Computed values

r2SCAN predicts that Ti₆GaC₄ in Cmcm, No. 63 has an incompressibility of 197 GPa.